According to r²SCAN+D3(BJ), trigonal ordered Sb2S1.5SeTe0.5 (P3m1, No. 156) has an energy of formation of -0.3 eV/atom.
At the r2SCAN meta-GGA level, fcc palladium (remark: doubtful) shows a density of states within about 0.2 eV of the Fermi level of 2.161 states/eV per atom.
According to r2SCAN meta-GGA, rhombohedral As2 Fe3 Hf1 Ti1 (R3m, No. 160) (remark: doubtful: two programs disagree under PBEsol) has a refractive index at 589 nm of 4.793, an extinction coefficient at 589 nm of 2.967 and an extinction coefficient at 193 nm of 2.279.
According to PET-MAD-S 1.6 (machine-learned potential), monoclinic Br6 Hg3 Se2 Zr1 (P21/c, No. 14) has an energy of formation of -1.0 eV/atom.